bare Rh(111), surface Rh atom (bonded to 9 Rh, and to Cl and Mo of the adsorbate; 0.1 Å above the adsorbate-free surface's top heavy atom) beside intact adsorbed MoO2Cl2, coverage 1.01 per nm²
functional: RPBE ΔSCF on r2SCAN+rVV10 geometries
remark: its lab check passed, but had no case like this; at best metastable, as a reacted form is lower
Rh 3d5/2 core-level binding energy (CLBE, Fermi-level reference, aligned to one measured peak): 307.16 eV
Rh 3d5/2 chemical shift referenced to the substrate's own Rh 3d5/2 line: -0.06 eV